## ordered NbSeI₀.₅Br₀.₅ (space group Imm2, No. 44)
r²SCAN+rVV10 results
mean Bader basin volume (Nb): 14.7 Å³
mean Bader basin volume (Se): 27.5 Å³
mean Bader basin volume (I): 35.7 Å³
mean Bader basin volume (Br): 29.8 Å³

## Zr₃Tc (space group Immm, No. 71)
r2SCAN meta-GGA results
unscreened plasma energy of free electrons: 4.43 eV
least unscreened plasma energy over polarisations: 4.25 eV
lowest plasmon: 10.22 eV
sunlight absorbed by an opaque piece: 42 %
daylight through a 10 nm film: 18 %
width of hyperbolic range: 0.00 eV

## Hg₂CdO₂(SeO₄) (space group P1̄, No. 2)
r2SCAN meta-GGA results
elastic constant (C11): 169 GPa
elastic constant (C12): 70.5 GPa
elastic constant (C13): 41.2 GPa
elastic constant (C22): 97.0 GPa
elastic constant (C23): 36.2 GPa
elastic constant (C33): 69.2 GPa

## LaSe₂F (space group Pm, No. 6)
r²SCAN+rVV10 results
electrons per atom (filled shells, F 2p): 5.4
band centre from the valence band top (filled shells, F 2p): -5.96 eV

## Hf₃NbMn₈ (space group P3m1, No. 156)
r2SCAN meta-GGA results
largest spin moment within a sphere: 3.14 μB

## Hg₂Tl₆Sb (space group P6̄2m, No. 189)
r2SCAN meta-GGA results
colour CIELAB (L*): 86
colour CIELAB (a*): -2
colour CIELAB (b*): 1
colour CIELAB (C*): 3

## Mg₂Zr₃PdPt₂Al (space group Amm2, No. 38)
r2SCAN meta-GGA results
mean Bader basin volume (Mg): 6.0 Å³
mean Bader basin volume (Zr): 15.4 Å³
mean Bader basin volume (Pd): 33.8 Å³
mean Bader basin volume (Pt): 32.4 Å³
mean Bader basin volume (Al): 9.9 Å³

## Y6Au5Zn (space group Cmmm)
r2SCAN meta-GGA results
unscreened plasma energy of free electrons: 3.95 eV
least unscreened plasma energy over polarisations: 3.87 eV
lowest plasmon: 12.17 eV
plasmonic quality −ε1/ε2 at 633 nm: 0.30
sunlight absorbed by an opaque piece: 40 %
daylight through a 10 nm film: 45 %